rhombohedral RuAg$_4$ [R$\bar{3}$m] | optB88-vdW | total magnetic moment per atom 0.17 μ_B/atom
Mn2InGa [P4/mmm], on the lattice of Ti2InGa | HISS | total magnetic moment per atom 2.11 μ_B/atom
tetragonal FeRu$_3$Al$_4$ [P4/mmm] | DFT (r2SCAN) | total magnetic moment per atom 0.31 μ_B/atom
tetragonal PVO$_4$ [I4$_1$/amd] | r²SCAN+SOC | total magnetic moment per atom 0.33 μ_B/atom